Calculations on a neutral vanadium vacancy defect in V2W (space group Fd-3m) (24-site supercell, μ_W at the W-rich limit) with r2SCAN yield a formation energy of 2.8 eV.

With r2SCAN-L, we obtain for ScNbRuRh (space group F-43m) a calculated band-gap energy of 0.0 eV.

With vdW-DF2, we obtain for Mg2SiGeO6 (space group C2/m) a ΔH_f of -2.5 eV/atom.

Calculations on neutral O in an interstitial position in ScAl5N6 (space group P31m) (36-atom simulation cell) with CAM-B3LYP yield a calculated widest DOS gap near the Fermi level E_F of 7.880 eV and a calculated HOMO-LUMO energy gap ΔE_HL of 7.880 eV.

Calculations on substitutional Ti on the Nb site in 1T-niobium ditelluride (1 out of 9) with HSE06+D3(BJ) (remark: doubtful: it includes the strain energy of another functional's geometry) yield an energy of substitution of -1.2 eV.

Calculations on a neutral Sc vacancy in ScInN2 (space group P-4m2) (32-atom cell) with HSE06 yield a calculated widest DOS gap near the Fermi level E_F of 0.890 eV, a calculated HOMO-LUMO energy gap ΔE_HL of 0.890 eV, a total magnetization of the cell of 3 μB and a largest local magnetic moment (spin contribution) of 0.610 μB.

With LDA, we obtain for VNi3 (space group P63/mmc) (remark: doubtful: it includes the strain energy of another functional's geometry) a ΔH_f of -0.3 eV/atom.

Calculations on Sn2HgS3 (space group I4/mmm) with PBEsol yield a ΔH_f of -0.3 eV/atom.